First-principles data

According to DFT-r2SCAN, a (001)-oriented RuCd8Cu16Si7Te8S24 surface (Cm) (remark: may be polar) has a γ_surf of 0.62 J/m².